DFT results

formation of SiH(CH2)(CH3)2 and HF from SiH(CH3)3 and a free F atom via gas-phase abstraction by r²SCAN-D4//ωB97X-D3(BJ) → molar reaction enthalpy Δ_rH at T = 298 K -150.2 kJ mol⁻¹
VCl4 + Zn(C2H5)2 → V(C2H5)Cl3 + Zn(C2H5)Cl (gas-phase ligand exchange) by ωB97M-V//ωB97X-D3(BJ) (remark: not checked against measurements) → molar reaction enthalpy Δ_rH at T = 298 K -66.8 kJ mol⁻¹, Gibbs free energy of the products relative to the reactants at 100 °C and 1 bar -70.0 kJ mol⁻¹, Gibbs free energy of the products relative to the reactants at 200 °C and 1 bar -71.4 kJ mol⁻¹, Gibbs free energy of the products relative to the reactants at 300 °C and 1 bar -72.9 kJ mol⁻¹, Gibbs free energy of the products relative to the reactants at 400 °C and 1 bar -74.5 kJ mol⁻¹
protonolysis reaction TiH3Cl(g) + H2(g) → TiH4(g) + HCl(g) by ωB97M-V//ωB97X-D3(BJ) (remark: this method missed its lab check on transition metals' reaction enthalpies) → molar reaction enthalpy Δ_rH at T = 298 K 197.3 kJ mol⁻¹, Gibbs free energy of the products relative to the reactants at 100 °C and 1 bar 194.1 kJ mol⁻¹, Gibbs free energy of the products relative to the reactants at 200 °C and 1 bar 193.5 kJ mol⁻¹, Gibbs free energy of the products relative to the reactants at 300 °C and 1 bar 193.0 kJ mol⁻¹, Gibbs free energy of the products relative to the reactants at 400 °C and 1 bar 192.7 kJ mol⁻¹
SnH(CH3)3 + BH3 → SnH2(CH3)2 + BH2CH3 (gas-phase ligand exchange) by PBE0-D3(BJ)//ωB97X-D3(BJ) (remark: not checked against measurements) → molar reaction enthalpy Δ_rH at T = 298 K -36.0 kJ mol⁻¹